Calculated properties

The etch step (*O)2SiF2 + Cl(g) → (*O)SiClF2 + *O• (Cl• breaking the Si-O back bond, from the Si side) on low-temperature quartz SiO₂(0001) with 9.7 F per nm² (cell area 1.44 nm²) was studied in transition-state theory on RPBE//r²SCAN+rVV10 (remark: r2SCAN+rVV10 missed its lab check on barriers; semilocal DFT tends to lower or remove radicals' barriers; without the halogen atom's spin-orbit coupling), where its log10 of the rate per empty site in s⁻¹ for gas-phase reactant at 1 Torr crossing the barrier at 25 °C equals -18.3, its log10 of the rate per empty site in s⁻¹ for gas-phase reactant at 1 Torr crossing the barrier at 250 °C equals -8.5 and its log10 of the rate per empty site in s⁻¹ for gas-phase reactant at 1 Torr crossing the barrier at 600 °C equals -3.2.
Within transition-state theory on HSE06-D3(BJ)//r²SCAN+rVV10 with a ωB97M-V cluster correction, the etch step (*Ge)(*GeH)2GeCl + HCl(g) → (*GeH)2GeCl2 + *GeH (HCl breaking the Ge-Ge back bond) on H-terminated Ge(110) (one H per surface Ge atom) (in-plane cell area of 1.36 nm²) (remark: r2SCAN+rVV10 missed its lab check on barriers) is found to have a log10 reaction rate (s⁻¹ per free site, from gas, 1 Torr, 25 °C) of -29.7, a log10 reaction rate (s⁻¹ per free site, from gas, 1 Torr, 250 °C) of -15.4, a log10 reaction rate (s⁻¹ per free site, from gas, 1 Torr, 600 °C) of -7.6, a log10(k/s⁻¹) for barrier crossing from the adsorbed state at 25 °C of -23.7 and a log10(k/s⁻¹) for barrier crossing from the adsorbed state at 250 °C of -8.3.